Computed values

## beta-SrCN2 (R-3m), start: r²SCAN
GW (G₀W₀@r²SCAN) results
calculated energy band gap: 5.51 eV